Relaxed structures from a DFT study of interstitial O near the interface of orthorhombic HfO2(100) on amorphous SiO2

They can include metastable forms and reference structures, such as a clean host or a free molecule. Learned potentials proposed many of the starting structures, and made any amorphous part.

A periodic cell (Hf100O349Si74, charge -1, net moment 1 μB), relaxed in HSE06:
523
Lattice="11.312 11.2991 0 -11.2096 11.2991 0 0 0 25.829" pbc="T T T"
O -1.615 7.978 0.007
O -0.099 10.227 0.031
O -1.585 19.269 0.026
O 2.878 6.011 0.11
O 6.73 12.418 0.112
O -0.075 21.502 0.078
O -6.33 7.635 0.218
O 4.933 7.634 0.191
O -4.492 12.347 0.15
O 2.918 17.313 0.162
O 0.349 6.776 0.317
O -4.029 8.843 0.253
O 7.218 8.85 0.307
O -1.938 13.202 0.279
O 9.302 13.196 0.315
O 0.38 18.078 0.333
O -8.845 10.907 0.388
O 2.443 10.924 0.374
O -6.368 15.424 0.419
O 4.917 15.465 0.408
Hf 2.447 13.139 0.948
Hf -2.143 15.409 0.941
Hf -2.172 4.128 0.955
Hf 1.109 4.976 0.98
Hf 3.538 9.292 1.049
Hf -8.847 13.114 0.956
Hf 1.136 16.269 0.962
Hf -7.737 9.293 1.089
Hf -0.02 8.581 1.191
Hf 6.778 10.735 1.229
Hf 4.595 5.865 1.267
Hf -4.463 10.664 1.278
Hf -5.361 14.057 1.337
Hf 5.92 14.112 1.344
Hf 4.66 17.18 1.302
Hf -0.006 19.866 1.251
Hf -3.071 7.39 1.398
Hf -0.793 11.912 1.431
Hf -3.038 18.654 1.408
Hf 10.424 11.871 1.476
O -2.505 10.713 1.748
O 8.688 10.686 1.784
O -7.009 12.856 1.762
O 4.27 12.908 1.785
O -0.349 14.99 1.843
O -4.663 17.426 1.821
O -0.383 3.742 1.854
O -4.715 6.218 1.881
O 1.845 8.448 1.874
O 1.88 19.739 1.902
O 2.005 3.352 2.444
O -5.982 10.041 2.395
O 5.319 10.042 2.372
O 0.998 12.382 2.44
O -3.558 14.593 2.406
O 2.056 14.686 2.432
O 7.7 14.664 2.401
O 0.908 1.064 2.454
O -2.361 16.854 2.549
O 3.142 5.531 2.592
O -2.412 5.61 2.576
O 4.117 7.843 2.57
O -7.127 7.867 2.644
O -1.389 7.919 2.554
O 3.229 16.86 2.645
O -1.385 19.188 2.57
O -0.27 10.201 2.664
O -4.765 12.288 2.726
O 6.505 12.343 2.705
O -0.298 21.475 2.74
O 0.695 6.135 2.931
O 0.762 17.427 2.924
O -3.796 8.677 2.969
O -8.276 10.675 3.03
O 3.037 10.669 3.021
O -5.941 15.192 3.019
O 5.332 15.336 3.014
O -1.502 1.694 3.083
O 7.43 8.499 3.096
O -1.445 12.914 3.11
Hf 0.255 2.837 3.607
Hf -4.231 5.124 3.639
Hf 2.389 7.287 3.597
Hf -6.649 11.799 3.591
Hf 4.662 11.798 3.605
Hf 0.306 14.122 3.605
Hf -4.211 16.338 3.603
Hf 2.454 18.594 3.615
Hf -2.017 9.668 3.709
Hf 5.541 8.469 3.902
Hf 9.11 9.588 3.86
Hf 3.428 4.054 4.005
Hf -1.002 6.293 4.02
Hf -5.639 8.564 3.959
Hf -10.042 10.811 3.985
Hf 1.273 10.822 3.963
Hf -3.306 13.091 4.018
Hf 7.98 13.181 3.997
Hf 3.466 15.357 4.003
Hf -0.948 17.534 3.998
O 5.544 6.282 4.277
O 3.548 13.264 4.444
O -0.956 4.243 4.518
O -5.46 6.515 4.481
O 1.194 8.742 4.463
O -3.193 11.053 4.533
O 8.135 11.233 4.508
O -7.74 13.253 4.454
O -0.922 15.492 4.523
O 1.307 20.045 4.517
O 0.492 1.269 5.012
O -1.735 8.089 5.049
O -6.221 10.32 5.014
O 5.18 10.28 5
O 0.581 12.567 5.004
O -1.546 19.242 5.03
O 2.742 5.79 5.085
O 3.775 8.077 5.139
O -3.948 14.833 5.05
O 7.324 14.906 5.058
O 2.801 17.099 5.104
O 1.661 3.529 5.208
O -2.82 5.831 5.202
O -7.337 8.055 5.242
O -0.581 10.345 5.247
O 1.725 14.825 5.207
O -2.836 17.085 5.155
O -5.051 12.59 5.32
O 6.183 12.667 5.284
O -0.58 21.602 5.309
O 0.186 6.521 5.718
O -4.347 8.795 5.674
O 7.785 9.243 5.715
O -8.82 11.041 5.719
O 2.521 11.04 5.679
O -6.603 15.499 5.743
O 4.7 15.566 5.71
O 0.26 17.756 5.715
O 6.224 7.996 5.816
O -2.083 13.313 5.751
O 9.194 13.376 5.757
Hf 4.606 6.344 6.196
Hf 0.086 8.6 6.25
Hf 2.362 13.078 6.249
Hf -2.174 4.097 6.287
Hf -4.443 10.853 6.274
Hf 6.869 11.005 6.29
Hf -8.912 13.087 6.252
Hf -2.159 15.362 6.274
Hf 4.601 17.631 6.266
Hf 0.116 19.857 6.264
Hf 1.39 5.119 6.636
Hf -3.176 7.413 6.584
Hf -7.637 9.642 6.603
Hf 3.701 9.625 6.57
Hf -0.885 11.926 6.595
Hf 10.369 11.95 6.609
Hf 1.413 16.391 6.649
Hf -3.191 18.641 6.572
Hf -5.383 14.171 6.661
Hf 5.884 14.22 6.655
O -4.862 6.213 7.105
O 1.925 8.556 7.12
O -4.822 17.235 7.098
O 1.968 19.808 7.134
O -0.347 3.995 7.171
O -2.62 10.786 7.161
O -7.1 13.004 7.174
O 4.169 13.06 7.178
O -0.32 15.234 7.157
O 8.639 10.984 7.301
O 0.83 1.15 7.58
O -1.392 7.939 7.625
O -5.877 10.197 7.638
O 5.448 10.233 7.613
O 0.895 12.419 7.559
O -1.349 19.241 7.647
O 3.177 5.664 7.654
O -3.577 14.689 7.723
O 7.665 14.754 7.704
O 3.195 16.938 7.679
O -2.51 5.686 7.822
O -6.998 7.941 7.842
O 4.277 7.962 7.819
O -0.258 10.175 7.795
O -2.453 16.959 7.803
O -0.215 21.479 7.81
O 2.004 3.391 7.906
O 6.54 12.511 7.947
O 2.036 14.666 7.917
O -4.71 12.432 7.955
O 0.786 6.255 8.326
O -3.758 8.539 8.327
O 7.497 8.489 8.335
O 3.098 10.779 8.336
O 0.817 17.531 8.339
O -1.498 1.809 8.434
O -8.196 10.77 8.37
O -1.457 13.01 8.424
O 5.29 15.267 8.417
O -5.964 15.148 8.468
Hf 2.518 7.402 8.832
Hf 9.198 9.693 8.843
Hf 0.203 2.893 8.925
Hf -4.329 5.209 8.89
Hf -2.055 9.702 8.852
Hf -6.492 11.937 8.933
Hf 4.777 11.946 8.924
Hf 0.232 14.163 8.918
Hf -4.293 16.456 8.907
Hf 2.544 18.697 8.856
Hf -10.048 10.786 9.132
Hf 1.245 10.771 9.11
Hf -1.072 6.403 9.16
Hf -1.044 17.703 9.157
Hf 3.423 4.02 9.332
Hf -5.581 8.673 9.272
Hf 5.691 8.673 9.264
Hf -3.306 13.2 9.328
Hf 7.973 13.222 9.328
Hf 3.463 15.323 9.328
O 1.225 8.728 9.639
O 1.261 20.029 9.648
O -5.577 6.584 9.679
O 5.676 6.568 9.658
O -0.964 4.349 9.825
O -0.93 15.624 9.808
O -3.005 11.206 9.958
O 8.263 11.23 9.985
O -7.692 13.246 9.981
O 3.583 13.255 9.971
O 0.64 1.226 10.084
O 0.716 12.509 10.064
O 2.731 5.82 10.229
O -1.69 8.141 10.212
O -6.117 10.432 10.231
O 5.163 10.442 10.211
O 2.778 17.112 10.238
O -1.649 19.438 10.227
O -0.575 10.343 10.325
O -0.544 21.639 10.333
O -2.871 5.958 10.374
O -3.927 14.978 10.409
O 7.337 15.007 10.381
O -2.823 17.242 10.371
O -7.39 8.167 10.515
O 3.883 8.174 10.505
O 1.61 3.535 10.605
O -5.043 12.74 10.604
O 6.221 12.759 10.595
O 1.655 14.828 10.601
O -4.29 8.918 10.949
O 6.975 8.923 10.948
O 0.015 6.552 10.996
O -6.568 15.595 11.046
O 4.692 15.592 11.034
O 0.056 17.841 10.995
O -2.152 2.211 11.145
O -9.008 10.811 11.104
O 2.278 10.809 11.085
O -2.082 13.495 11.129
Hf 4.45 6.385 11.407
Hf 0.137 8.639 11.406
Hf 4.502 17.681 11.415
Hf 0.174 19.934 11.413
Hf -2.243 4.267 11.47
Hf -9.048 12.845 11.489
Hf 2.223 12.844 11.475
Hf -2.191 15.554 11.466
Hf -4.554 10.921 11.646
Hf 6.719 10.932 11.636
Hf -1.269 11.699 11.643
Hf 9.977 11.705 11.65
Hf 1.238 5.259 11.826
Hf -3.051 7.538 11.813
Hf 1.286 16.554 11.823
Hf -3.002 18.831 11.814
O -4.892 6.335 12.139
Hf -5.316 14.333 12.083
Hf 5.949 14.341 12.072
O -4.842 17.641 12.13
O 1.822 8.215 12.281
Hf -7.924 9.467 12.276
Hf 3.347 9.469 12.28
O 1.865 19.51 12.283
O -0.44 3.987 12.496
O -0.386 15.279 12.486
O 0.277 1.48 12.584
O -2.824 11.045 12.57
O 8.432 11.052 12.591
O 0.34 12.775 12.57
O 3.013 5.795 12.803
O 3.063 17.088 12.804
O -1.385 8.16 12.854
O -0.296 10.29 12.902
O -7.75 12.297 12.938
O 3.514 12.297 12.931
O -1.339 19.452 12.866
O -0.253 21.586 12.903
O -2.494 5.791 12.959
O 5.169 10.356 13.042
O -2.447 17.079 12.956
O -6.65 7.712 13.14
O 4.61 7.716 13.136
O -6.099 10.352 13.05
O -5.133 12.555 13.106
O 6.131 12.563 13.094
O 1.895 3.27 13.24
O 1.952 14.566 13.232
O -3.754 15.082 13.201
O 7.51 15.092 13.194
Si 0.283 2.865 13.388
Si 0.341 14.16 13.376
Si -5.169 7.202 13.546
Si 6.09 7.202 13.543
O -3.981 8.241 13.525
O 7.281 8.237 13.527
O -6.674 14.702 13.565
O 4.591 14.703 13.557
O 0.81 5.839 13.749
Si 4.833 11.809 13.741
O 0.858 17.128 13.749
Si -6.434 11.806 13.751
Si -0.944 9.258 13.985
Si -0.894 20.555 13.99
Si -3.458 5.139 14.111
Si -3.41 16.432 14.111
O -8.533 9.839 14.157
O 2.728 9.844 14.158
Si 2.286 6.113 14.29
Si 3.217 14.793 14.35
Si 2.335 17.401 14.29
Si 3.161 3.5 14.356
O -4.791 5.986 14.594
O -4.746 17.28 14.585
O -0.262 2.672 14.847
O 0.322 8.711 14.81
O -0.21 13.976 14.832
O 0.375 20.007 14.811
O 2.894 4.877 15.147
O -2.075 9.591 15.094
O 9.192 9.594 15.105
O 2.944 16.166 15.145
O 2.547 7.424 15.172
Si 1.895 8.912 15.156
O 2.6 18.713 15.168
Si 1.949 20.201 15.152
O -6.463 11.968 15.38
O 4.808 11.968 15.371
O 2.897 13.633 15.441
O -2.574 4.975 15.451
O -8.367 13.643 15.451
O -2.531 16.275 15.455
O 0.422 11.597 15.946
O -10.822 11.592 15.966
Si -0.234 1.758 16.174
Si -0.184 13.069 16.163
Si -7.128 13.119 16.338
Si 4.138 13.115 16.33
O -1.776 7.346 16.418
O -1.726 18.644 16.427
O -6.181 14.443 16.51
O 5.076 14.446 16.497
Si -2.074 8.935 16.587
O -1.735 12.877 16.566
O 9.527 12.855 16.578
Si -2.009 20.235 16.597
Si -1.878 5.762 16.691
O 1.807 9.524 16.677
Si -1.831 17.06 16.695
O 1.875 20.806 16.674
O -0.483 5.012 17.034
O -0.434 16.314 17.035
Si 0.567 10.463 17.116
Si 0.644 21.748 17.127
O 0.544 2.625 17.293
O 0.601 13.935 17.277
O -3.75 14.367 17.294
O 7.513 14.375 17.262
O -3.5 9.142 17.386
O 7.779 9.152 17.397
O -0.839 9.662 17.364
O -0.766 20.952 17.371
Si -5.208 14.876 17.721
Si 6.056 14.881 17.702
O -7.555 12.692 17.849
O 3.719 12.684 17.843
Si -2.546 13.464 17.826
Si 8.702 13.466 17.818
Si -0.223 3.803 18.093
O -2.664 5.562 18.071
Si -0.164 15.105 18.091
O -5.152 16.451 18.119
O 6.112 16.454 18.106
O -2.616 16.853 18.076
O -10.333 11.269 18.486
O 0.868 11.315 18.465
O -1.578 3.093 18.664
O -3.159 12.236 18.658
O 8.056 12.259 18.659
O -1.512 14.388 18.67
Si -4.21 8.901 18.851
Si 7.066 8.906 18.858
Si -3.959 5.8 18.963
O -5.685 14.051 19.023
O 5.588 14.056 19.006
Si -3.908 17.099 18.971
O -5.821 9.053 19.149
O 5.454 9.057 19.149
O -3.986 7.368 19.249
O 0.656 4.305 19.322
O 7.291 7.371 19.251
Si -6.991 13.152 19.316
Si 4.288 13.152 19.306
O 0.711 15.608 19.323
O 1.272 6.874 19.652
O 1.309 18.178 19.667
O -3.483 9.917 19.874
O 7.783 9.931 19.883
Si 0.334 10.925 19.938
Si 8.469 11.384 19.945
Si 0.383 22.217 19.945
O 0.578 9.351 20.004
O 10.046 11.257 19.999
Si -2.789 11.365 19.959
O -1.216 11.219 20.085
O -6.542 11.844 20.121
O 4.755 11.85 20.114
O 0.575 20.638 20.066
Si 1.146 5.418 20.349
O 3.331 13.963 20.349
O -3.822 5.062 20.385
O -8.196 8.706 20.376
O 3.089 8.678 20.39
O -7.944 13.965 20.362
O -3.779 16.358 20.392
Si 1.2 16.717 20.356
Si 1.547 8.207 20.53
Si -6.591 8.778 20.573
Si 4.692 8.775 20.576
Si 1.584 19.508 20.55
O 2.61 5.09 20.91
O 2.672 16.39 20.897
O -10.238 11.736 21.133
O 1.062 11.742 21.107
O -3.268 12.173 21.244
O -6.155 15.647 21.207
O 5.118 15.647 21.187
O -6.084 7.433 21.32
O 5.231 7.44 21.316
O 8.04 12.189 21.251
Si 3.542 3.896 21.417
Si 3.606 15.197 21.401
O 0.16 5.519 21.631
O -6.219 9.912 21.671
O 5.052 9.915 21.673
Si -6.557 11.477 21.701
Si 4.736 11.485 21.694
Si -4.648 15.91 21.673
Si 6.618 15.92 21.666
O 0.228 16.804 21.651
O 1.031 7.941 22.045
O 1.119 19.216 22.075
O -4 14.552 22.231
O 7.271 14.566 22.23
O -7.979 11.718 22.365
O 3.316 11.75 22.352
Si -3.999 12.96 22.409
Si 7.293 12.974 22.407
Si 1.743 11.966 22.538
O -5.496 12.371 22.526
O 5.804 12.366 22.521
Si -9.549 11.949 22.563
O -4.775 5.774 22.801
Si 0.434 6.622 22.794
O -4.714 17.06 22.813
Si 0.498 17.906 22.818
Si -5.813 7.021 22.866
Si 5.482 7.026 22.864
O 3.335 3.655 23.009
O 3.406 14.961 22.995
O 1.36 2.128 23.148
O 1.433 13.437 23.132
O 4.086 6.713 23.593
O 1.234 10.887 23.644
O 4.124 17.98 23.622
O -0.913 6.761 23.662
O -5.112 8.221 23.721
O 6.202 8.209 23.728
O -10.069 10.875 23.669
O -0.859 18.061 23.669
O 1.615 6.23 23.8
O -3.146 12.694 23.759
O 8.146 12.724 23.762
O 1.66 17.506 23.846
Si 2.481 2.838 24.126
Si 2.552 14.149 24.113
Si 2.823 6.962 24.608
Si 2.87 18.249 24.646
O -7.932 13.022 24.948
O 3.356 13.041 24.942
O 2.653 8.484 25.117
O 2.711 19.774 25.14
Si -5.41 8.675 25.226
Si 5.875 8.673 25.225
Si 1.14 11.073 25.229
Si -1.108 6.432 25.254
Si -10.159 11.052 25.257
Si -3.313 13.205 25.256
Si 7.955 13.245 25.253
Si -1.069 17.736 25.261
O 1.854 3.565 25.491
O -0.618 4.794 25.507
O 1.92 14.876 25.475
O -0.574 16.09 25.513
O -6.077 10.095 25.623
O 5.193 10.098 25.577
O -3.811 14.699 25.609
O 7.479 14.745 25.603
O 0.542 1.214 25.776
O -2.654 5.894 25.808
O 0.633 12.535 25.75
O -2.615 17.18 25.79
